First-principles data

At the r2SCAN level, interstitial Ag in alpha-calcium zinc phosphate shows an interstitial silver binding energy of -2.65 eV, an effective volume of one added silver atom of 7.3 Å³ and a net cell magnetic moment change ΔM for one added Ag atom of 0.00 μ_B. According to r2SCAN, interstitial Ag in Bi2Mg4O9 [P-3c1] (remark: may include the filling of a band) has an interstitial silver binding energy of -2.89 eV. At the r2SCAN level, interstitial Ag in Ti3SiN [Cmcm] (remark: with the framework broken) shows an interstitial silver binding energy of -6.27 eV. According to r2SCAN, interstitial Ag in Hf2B3 [Cmcm] (remark: with one B atom pushed out of its site, with the framework broken) has an interstitial silver binding energy of -6.02 eV. According to r2SCAN, interstitial Ag in SrGe4O9 [P321] (remark: may include the filling of a band) has an interstitial silver binding energy of -3.34 eV. According to r2SCAN, interstitial Ag in Zr4GaC2 [Cmcm] has an interstitial silver binding energy of -4.01 eV, an effective volume of one added silver atom of 20.9 Å³ and a net cell magnetic moment change ΔM for one added Ag atom of 0.00 μ_B. At the r2SCAN level, interstitial Ag in titanium orthosilicate [F-43m] shows an interstitial silver binding energy of -2.56 eV, an effective volume of one added silver atom of -8.4 Å³ and a net cell magnetic moment change ΔM for one added Ag atom of 1 μ_B. According to r2SCAN, interstitial Ag in melilite-type Sr2ZnGe2O7 has an interstitial silver binding energy of -3.02 eV, an effective volume of one added silver atom of 13.9 Å³ and a net cell magnetic moment change ΔM for one added Ag atom of 0.00 μ_B. According to r2SCAN, interstitial Ag in AlZr4N3 [P63/mmc] has an interstitial silver binding energy of -0.46 eV, an effective volume of one added silver atom of 10.9 Å³ and a net cell magnetic moment change ΔM for one added Ag atom of 0.00 μ_B. At the r2SCAN level, interstitial Ag in SiO2 [I-42d] shows an interstitial silver binding energy of -3.35 eV, an effective volume of one added silver atom of 28.4 Å³ and a net cell magnetic moment change ΔM for one added Ag atom of 1 μ_B. According to r2SCAN+rVV10, interstitial Ag in Mg4CdTe5 [P3m1] (remark: may include the filling of a band) has an interstitial silver binding energy of -1.76 eV. According to r2SCAN, interstitial Ag in Ca2NiPtP2 [Pmc21] has an interstitial silver binding energy of -1.73 eV, an effective volume of one added silver atom of 13.2 Å³ and a net cell magnetic moment change ΔM for one added Ag atom of 0.00 μ_B. According to r2SCAN+rVV10, interstitial Ag in MgHg4Te5 [I-4m2] (remark: may include the filling of a band) has an interstitial silver binding energy of -1.13 eV. At the r2SCAN level, interstitial Ag in low-pressure magnesium boron nitride (remark: may include the filling of a band) shows an interstitial silver binding energy of -4.50 eV. At the r2SCAN level, interstitial Ag in Ca2Mg(PO4)2 [P21/c] shows an interstitial silver binding energy of -4.12 eV, an effective volume of one added silver atom of 22.1 Å³ and a net cell magnetic moment change ΔM for one added Ag atom of 1 μ_B. According to r2SCAN, interstitial Ag in α-zinc metaphosphate [C2/c] has an interstitial silver binding energy of -3.20 eV, an effective volume of one added silver atom of 55.9 Å³ and a net cell magnetic moment change ΔM for one added Ag atom of 0.99 μ_B. At the r2SCAN+rVV10 level, interstitial Ag in Zn5Te4Se [P3m1] (remark: may include the filling of a band) shows an interstitial silver binding energy of -2.07 eV. At the r2SCAN level, interstitial Ag in indium molybdate [Pbcn] shows an interstitial silver binding energy of -2.14 eV, an effective volume of one added silver atom of -20.4 Å³ and a net cell magnetic moment change ΔM for one added Ag atom of 1 μ_B.